First-principles data

According to MS2, monoclinic calcium metavanadate (CaV₂O₆) in C2/m has a calculated band gap of 3.17 eV. At the an optimally tuned hybrid with spin-orbit coupling level, defect chalcopyrite zinc thiogallate in I4̄ (on the r2SCAN structure) shows a calculated band gap of 4.04 eV. According to MS2, dimorphite (As4S3) in Pnma has a calculated band gap of 2.55 eV. At the HSE06 with spin-orbit coupling level, Ruddlesden-Popper ZrBa₂S₄ (on the r2SCAN+rVV10 structure) shows a calculated band gap of 1.35 eV. According to HSE06, corrected for spin-orbit coupling, rhombohedral arsenic triiodide (AsI₃) in R3̄ has a calculated band gap of 2.94 eV. In experiments on AsI3 (R-3), the band gap is 2.31 eV (90 K, indirect, optical absorption). According to CAM-B3LYP, orthorhombic W₂BiEuO₉ in Pnma (on the r2SCAN structure) has a calculated band gap of 6.17 eV. At the BLYP level, hexagonal sodium antimonide in P6₃/mmc shows a calculated band gap of 0.45 eV. In experiments on it, the band gap is 1.1 eV (hexagonal, Na3As type, n-type). According to revPBE, Cs2CuNbSe4 in Fddd has a calculated band gap of 1.67 eV.